the gas-phase reaction GaH2I → GaH2 + I
functional: a collision-limit estimate on r2SCAN-D4//PBE0-D3(BJ)
remark: not checked against measurements
upper limit of log10 k∞ (k∞ in s⁻¹) at 200 °C: -18.6
upper limit of log10 k∞ (k∞ in s⁻¹) at 300 °C: -12.5
upper limit of log10 k∞ (k∞ in s⁻¹) at 400 °C: -8.3

O_i point defect near the interface of a-Al2O3 on a-InGaZn4O7, 2.5 Å deep in the amorphous InGaZn4O7 measured from interface #2, number of In bonds 3 for charge 0 e and 3 for charge -2 e
functional: r2SCAN
remark: one site in one model; a metastable level in HSE06; the glass itself may hold the carrier; the defect moves or rebonds away from this site; the same calculation in HSE06 missed its lab check
E(0/-1) − E_V, with E_V of amorphous InGaZn4O7: 1.03 eV

an adatom of F on free-standing monolayer SnO
functional: dielectric-dependent range-separated hybrid r2SCAN
remark: the defect holds the carrier little better than the perfect sheet does; such values missed their lab check
(−1/−2) level relative to the valence band maximum: 5.15 eV
(−1/−2) level's depth below the conduction band minimum: 0.47 eV
ε(-1/-2) vs. vacuum: -1.90 eV

non-crystalline InGaZnO4, O atom (bonded to 1 In, 1 Ga and 2 Zn; 3.96 Å from the defect) at interstitial H (charge +1; as a hydroxyl; nearest metals Zn at 2.3 Å, Ga at 2.4 Å, Zn at 2.8 Å, In at 3.0 Å and Ga at 3.1 Å)
functional: HSE06 on r2SCAN geometries
remark: such values missed their lab check; a learned potential made the glass; the structure isn't a minimum in HSE06; includes a lasting rearrangement of the glass
¹⁷O NMR quadrupolar coupling parameter C_Q: -3.75 MHz

tetragonal Ti2CN (space group I4_1/amd)
functional: r2SCAN
E_form: -1.53 eV atom⁻¹

aqueous cleavage of the Si-O bond of Si(CH2Cl)(OH)2-OSiH3 (a cluster model of a low-k film or a silane's monolayer) by HF, 3 additional explicit water molecules, 1 M etchant, associative mechanism
functional: r2SCAN-D4/SMD//B3LYP-D4
remark: this method missed its lab check
activation free energy at 25 °C (largest rise from the reactants or any earlier minimum): 46.4 kJ/mol
decadic logarithm of the Eyring–Polanyi rate per bond in s⁻¹ at 25 °C with etchant at 1 mol dm⁻³: 4.7

amorphous In-Ga-Zn oxide (In:Ga:Zn = 2:1:2), In atom (with a share of the trapped electrons; neighbours O at 2.12, 2.17, 2.20 and 2.25 Å; nearest metal In at 2.87 Å; 2.12 Å from the defect) at an O vacancy holding one H (charge -1; as H on metal; the missing O was bonded to 3 In; nearest metals In at 2.1 Å, In at 2.1 Å, In at 2.2 Å, Ga at 3.3 Å and In at 3.3 Å)
functional: HSE06 on r2SCAN geometries
remark: such values missed their lab check, which had only other elements; a learned potential made the glass; metals trap two of the electrons, and in HSE06 such forms are almost never as stable as charge +1
¹¹⁵In C_Q: -203 MHz
EFG asymmetry parameter η: 0.54

aluminum-doped Si3Ge (P-4m2) containing 2.5×10²⁰ cm⁻³ of substitutional Al_Ge (2.08% of that sublattice), chemically ordered alloy, periodic neutral impurities, r2SCAN lattice of the undoped host, spin-orbit coupling neglected
functional: LAK on r2SCAN geometries
remark: not checked against measurements
ε_v − ε_F for the undoped host with a jellium background at matched hole concentration: 0.143 eV

Hf0.5Zr0.5O2 (polar orthorhombic Pca2₁) doped with Y on 6.25% of the cation sublattice and charge-balanced by vacancies on 1.56% of O sites, (111) film with ε_xx = ε_yy = 0% in the film plane, one Hf15Zr15Y2O63 SQS supercell, all polar units switched together via the tetragonal phase
functional: r2SCAN+rVV10
remark: this method missed its lab check; real films switch at far lower fields
intrinsic coercive field for forward switching, from the steepest slope of the energy path: 10.7 MV/cm
intrinsic switching field from the maximum slope of the energy path, backward: 8.8 MV/cm

MeNCH2 adsorbed on bare Cu(111), non-dissociative adsorption, θ = 1.14 nm⁻²
functional: vdW-DF2
remark: the same calculation in r2SCAN+rVV10 missed its lab check
E_ad (negative values indicate attraction to the surface): -0.57 eV

gaseous CdCl, name: cadmium monochloride
functional: ωB97M-V//ωB97X-D3(BJ)
cation relaxation energy (E_relaxed − E_neutral geometry): -0.09 eV
E(anion//anion) − E(anion//neutral): -0.24 eV

fluorine at the coincidence-lattice interface between Mo(110) and the Si-terminated (111) face of cubic 3C-SiC, 1 solute per 0.84 nm², 6:5 surface unit cell match, twist angle 19.5°, SiC strain 2.3% and 0.2%
functional: r2SCAN
remark: not checked against measurements; an idealized interface, with no sites tried inside the SiC
free-surface segregation energy of a solute from a substitutional site in bulk Mo to the Mo fracture surface (negative if bound): -5.99 eV

ZnO (zinc oxide), gold atom occupying a zinc lattice site
functional: HSE06
zero-phonon line for hole capture in charge state -1: 1.53 eV
structural relaxation energy after a defect of charge -1 captures a hole: 0.67 eV
mean phonon energy ħω for hole capture at q = -1: 47 meV
HR factor S, lower limit (h⁺ capture, charge state -1): 14.3
crossing-point barrier for nonradiative multiphonon hole capture by the center in charge state -1: 0.28 eV
PL band maximum ħω_max for radiative capture of a VBM hole in charge state -1: 0.86 eV

SiIOCH3* → SiOCH3* + I* on the Si-terminated NbSi2(10-12) surface
functional: harmonic transition-state theory on rev-vdW-DF2
remark: this method missed its lab check on barriers; the surface itself rearranges
log10 of the forward rate coefficient in s⁻¹ at 200 °C: 12.6
log10 of the forward rate coefficient in s⁻¹ at 300 °C: 12.8
log10 of the forward rate coefficient in s⁻¹ at 400 °C: 13.0

gas-phase reaction SnH2(NHMe2) → SnH2 + HNMe2
functional: a collision-limit estimate on CCSD(T)//PBE0-D3(BJ)
remark: not checked against measurements
upper limit of log10 k∞ (k∞ in s⁻¹) at 200 °C: 6.1
upper limit of log10 k∞ (k∞ in s⁻¹) at 300 °C: 8.0
upper limit of log10 k∞ (k∞ in s⁻¹) at 400 °C: 9.4

PH(SiH3)⁻ formation by electron attachment to gas-phase PH2(SiH3) with loss of a neutral hydrogen atom
functional: PBE0-D3(BJ)//ωB97X-D3(BJ)
remark: not checked against measurements
0 K thermochemical threshold energy: 1.56 eV

orthorhombic Si2N2O (disilicon dinitride oxide) (space group Cmc2_1), silicon vacancy, charge +1, spin 1/2, about C1 symmetry, nucleus: O with 1 Si at 1.64 Å, with the most spin
functional: PBEsol on HSE06 geometries
remark: the state is in doubt
isotropic ¹⁷O hyperfine constant A_iso: -17.1 MHz
¹⁷O anisotropic hfi parameter (A∥ − a)/2: -93.3 MHz
eQV_zz/h at the ¹⁷O nucleus: -9.72 MHz
net unpaired spin inside the atomic Voronoi polyhedron: 0.634 electrons

w-GaN:Sc with Sc at 16.7% of cation sites, filling adjacent (0001) cation layers successively, unstrained single-domain Ga40Sc8N48 supercell
functional: r2SCAN+rVV10
remark: this method missed its lab check
d33: 3.7 pm/V
d31: -1.8 pm/V
d15: -4.8 pm/V
d33,f (clamped film, along c): 2.54 pm/V

the gas-phase dissociative ionization e⁻ + GeClI2 → GeI2⁺ + Cl + 2 e⁻
functional: PBE0-D3(BJ)//ωB97X-D3(BJ)
remark: not checked against measurements
0 K thermochemical threshold energy: 11.15 eV

Hf0.5Zr0.5O2 (polar orthorhombic, Pca2_1) co-doped with Y on 12.5% and Ti on 6.25% of cation sites, with charge-compensating vacancies on 3.12% of the O sublattice, unstressed, one Hf13Zr13Y4Ti2O62 special quasi-random structure, single-domain, long axis labelled 1, positive 3 along the polarization relative to the fluorite parent phase
functional: r2SCAN+rVV10
remark: not checked against measurements
elastic stiffness constant C11: 351 GPa
elastic stiffness constant C22: 394 GPa
elastic stiffness constant C33: 391 GPa
elastic stiffness constant C23: 131 GPa
elastic stiffness constant C13: 111 GPa
elastic stiffness constant C12: 143 GPa

non-crystalline In–Ga–Zn oxide with [In]:[Ga]:[Zn] = 1:1:2, Zn atom (bonded to 4 O at 1.90 to 2.03 Å) (the lower in coupling of 2 such), undefected host, quenched structure no. 1
functional: HSE06 on r2SCAN geometries
remark: such values missed their lab check; a learned potential made the glass; the sign means little, as η is near 1
zinc-67 quadrupolar coupling C_Q: 14.4 MHz

amorphous In-Ga-Zn oxide (In:Ga:Zn = 10:1:1), In atom (neighbours O at 2.08, 2.11, 2.14, 2.14 and 2.20 Å; nearest metal In at 3.15 Å; 2.43 Å from the defect) at an O vacancy (charge +2; the missing O was bonded to 4 In; nearest metals In at 2.3 Å, In at 2.4 Å, In at 2.4 Å, In at 2.8 Å and In at 3.4 Å)
functional: r2SCAN
remark: such values missed their lab check, which had only other elements; a learned potential made the glass
¹¹⁵In C_Q: 148 MHz
EFG asymmetry parameter η: 0.31

non-crystalline In–Ga–Zn oxide with [In]:[Ga]:[Zn] = 1:3:6, Zn atom (bonded to 3 O and 1 H; to 4 O without the defect; 1.84 Å from the defect) (the lower in shift of 2 such) at an O vacancy holding one H (charge +1; as H on metal; the missing O was bonded to 1 Ga and 3 Zn; nearest metals Zn at 1.7 Å, Zn at 1.9 Å, Zn at 2.2 Å, Ga at 2.9 Å and Zn at 2.9 Å)
functional: r2SCAN
remark: not checked against measurements; a learned potential made the glass; without the cell's charged background, about 0.2 eV higher per unit of positive charge; with the core hole its sign may differ
initial-state Zn 1s binding energy relative to the average for zinc in the defect-free film: 0.20 eV
Zn 1s binding energy shift without final-state effects, relative to the same atom in the absence of the defect: 0.85 eV

Si(100)-(2×1):H with one H per dimer atom, bis(cyclopentadienyl)dimethylhafnium adsorbed, 1.18 nm² supercell
functional: ωB97M-V//r2SCAN+rVV10
remark: not checked against measurements
adsorption energy for molecular (undissociated) adsorption, negative if favourable: -0.68 eV

amorphous GaZnO_x (Ga/Zn = 1/5), O atom (bonded to 4 Zn; 3.89 Å from the defect) at an O vacancy holding one H (charge -1; as H on metal; the missing O was bonded to 4 Zn; nearest metals Zn at 1.8 Å, Zn at 1.8 Å, Zn at 2.2 Å, Zn at 2.7 Å and Zn at 3.3 Å)
functional: LAK on r2SCAN geometries
remark: such values missed their lab check; a learned potential made the glass; metals trap two of the electrons, and in HSE06 such forms are almost never as stable as charge +1
¹⁷O NMR quadrupolar coupling parameter C_Q: -2.82 MHz

Ru(0001) (clean surface), C atom (in C6H18N3Sn; bonded to 3 H and N; one of 6 alike) of reacted Sn(NMe2)4 (split into C6H18N3Sn (on Ru) and C2H6N (on Ru)), surface coverage 0.99 nm⁻²
functional: r2SCAN ΔSCF on r2SCAN+rVV10 geometries
remark: its lab check passed, but had no case like this; other products may be lower
C 1s core-electron binding energy (CEBE) from E_F on a scale anchored to one measured line: 285.33 eV

monoclinic hafnium oxide, copper atom occupying a hafnium lattice site, charge -2, spin 1/2, about C1 symmetry, nucleus: Cu with 4 O at 1.91 to 2.11 Å, part of the defect and with the most spin
functional: r2SCAN on HSE06 geometries
remark: not checked against measurements
e²Qq/h for ⁶³Cu: 57.9 MHz

single Hf atom on freestanding graphene with an alternating N/O-substituted divacancy of 4 rim atoms, in the ground-state configuration
functional: r2SCAN+rVV10
shortest hafnium–carbon distance: 2.12 angstrom

transition state in the aqueous cleavage of the Si-Si bond of SiH2(SiH3)-SiH3 (a cluster model of silicon) by HF with H3O⁺, 3 further explicit waters, etchant at 1 mol/L, its parts already together, direct path with no adduct; at this point: Si-F forms, Si-Si breaks and 3 H transfers
functional: ωB97M-V/SMD//B3LYP-D4
Si-Si WBO (bond to leaving group): 0.30
IAO charge on the central Si atom: 0.77 e
IAO atomic charge on the departing Si atom: -0.07 e
Si-F Wiberg bond order (forming bond): 0.48

isolated sulfur atom on freestanding graphene with a one-ring, six-atom nanopore whose 6 rim carbons are replaced by oxygen
functional: HSE06-D3(BJ) on r2SCAN+rVV10 geometries
remark: r2SCAN+rVV10 missed the one such barrier measured; partly strain, at r2SCAN+rVV10's lattice constant
transition-state energy for permeation relative to the free atom: 0.05 eV

FE Hf0.5Zr0.5O2(111) (Pca2_1) between (111)-oriented iridium plates with no voltage across them, 4 cation planes thick, ordered alloy, fcc Ir strained to fit the film, abrupt single-domain model, polarization counted from cubic fluorite, at the interface that the polarization points toward
functional: r2SCAN+rVV10
remark: not checked against measurements
interface distance d from the film's terminal cations to the electrode's first atomic layer: 2.77 angstrom
out-of-plane buckling of the electrode's atomic layer adjacent to the film: 0.18 angstrom
total Bader charge in the interface-side half of the electrode slab: -1.39 e/nm²
mean Bader charge on the outermost oxygen atoms of the film: -1.24 e
maximum height of the film's O atoms above its outermost cation plane: 0.78 angstrom

chlorine-terminated Si0.5Ge0.5 (100) in the 2×1 reconstruction with singly capped dimer atoms, recoil ejection of Cl from the surface, kick 25° from the outward normal at a random open azimuth to the Cl atom, which has 1 Cl-Ge bond to the surface and is outermost, 1.22 nm² cell at 0 K
functional: r2SCAN molecular dynamics
remark: not checked against measurements
estimated outward kinetic energy of the ejected Cl atom after a recoil of 4.577 eV: 0.09 eV
estimated outward kinetic energy of the ejected Cl atom after a recoil of 4.916 eV: 0.37 eV
estimated outward kinetic energy of the ejected Cl atom after a recoil of 5.821 eV: 1.12 eV